Simulation summary

Crystal, Space group, System, Functional, Remark, Result
Au3RbPI, #156, +1.5% shear strain between [11-20] and [0001], LDA, doubtful: it relaxed to a cell whose proportions differ from the given one's by over 8%, energy difference ΔE with respect to the unstrained lattice 0.281 meV per atom; tangential stress 0.223 GPa
zinc telluride, #216, "+2.4% biaxial strain in the (001) plane, other dimensions held", PBE+D3(BJ), -, energy difference ΔE with respect to the unstrained lattice 10.62 meV per atom; average in-plane stress (tensile positive) 2.329 GPa
ScAl5N6 (scandium aluminum nitride), #146, "+3% biaxial strain in the (11-20) plane, other dimensions held", PET-OMAD-S (machine-learned potential), -, energy difference ΔE with respect to the unstrained lattice 23.62 meV per atom; average in-plane stress (tensile positive) 10.94 GPa
Ti4TaW3C4 (titanium tantalum tungsten carbide), #8, +1% biaxial strain in the (001) plane, PET-MAD-S 1.6 (machine-learned potential), -, energy difference ΔE with respect to the unstrained lattice 3.087 meV per atom; average in-plane stress (tensile positive) 3.946 GPa
Rh6ScC2S2, #6, "+3% biaxial strain in the (100) plane, other dimensions held", PET-OMat-S (machine-learned potential), -, energy difference ΔE with respect to the unstrained lattice 17.80 meV per atom; average in-plane stress (tensile positive) 6.359 GPa
Hf3Ta2NbC6 (hafnium tantalum niobium carbide), #12, "+2% biaxial strain in the (001) plane, other dimensions held", PET-MAD-S 1.6 (machine-learned potential), -, energy difference ΔE with respect to the unstrained lattice 15.94 meV per atom; average in-plane stress (tensile positive) 10.56 GPa
CdHgS2 (cadmium mercury sulfide), #160, -0.5% uniaxial strain along [11-20], PET-MAD-S 1.6 (machine-learned potential), -, energy difference ΔE with respect to the unstrained lattice 0.070 meV per atom; axial stress under uniaxial loading (tensile positive) -0.183 GPa
SnGe, I-4m2, "+2.4% biaxial strain in the (001) plane, other dimensions held", PET-MAD-S 1.6 (machine-learned potential), -, energy difference ΔE with respect to the unstrained lattice 10.96 meV per atom; average in-plane stress (tensile positive) 2.408 GPa
wurtzite magnesium telluride, #186, "+2.4% uniaxial strain along [0001], other dimensions held", MACE-MPA-0 (machine-learned potential), -, energy difference ΔE with respect to the unstrained lattice 3.889 meV per atom; axial stress under uniaxial loading (tensile positive) 1.489 GPa
Ga4P2AsSb, #38, -3% uniaxial strain along [100], SevenNet-0 (machine-learned potential), -, energy difference ΔE with respect to the unstrained lattice 4.539 meV per atom; axial stress under uniaxial loading (tensile positive) -2.067 GPa
intermetallic WMoPt3Al7, #149, -3% biaxial strain in the (11-20) plane, PET-OMat-S (machine-learned potential), -, energy difference ΔE with respect to the unstrained lattice 22.49 meV per atom; average in-plane stress (tensile positive) -8.172 GPa
W3S5Te, -, "two-dimensional (2D) nanosheet, +0.75% biaxial strain in its plane", Stillinger-Weber (force field), -, energy difference ΔE with respect to the unstrained lattice 1.445 meV per atom; mean normal membrane stress (tension positive) 1.028 N/m
tetragonal barium titanium oxide, #99, -4.5% uniaxial strain along [001], PBE, -, energy difference ΔE with respect to the unstrained lattice 6.399 meV per atom; axial stress under uniaxial loading (tensile positive) -3.605 GPa
Li2F (lithium fluoride), #164, +1.6% uniaxial strain along [11-20], PET-OMAD-S (machine-learned potential), -, energy difference ΔE with respect to the unstrained lattice 0.697 meV per atom; axial stress under uniaxial loading (tensile positive) 1.212 GPa
Sc3InGa2N6, P3m1, -3.6% biaxial strain in the (0001) plane, PBEsol, -, energy difference ΔE with respect to the unstrained lattice 46.07 meV per atom; average in-plane stress (tensile positive) -20.16 GPa
HfZrSe4 (hafnium zirconium selenide), #164, +2% biaxial strain in the (0001) plane, LDA, -, energy difference ΔE with respect to the unstrained lattice 7.296 meV per atom; average in-plane stress (tensile positive) 2.584 GPa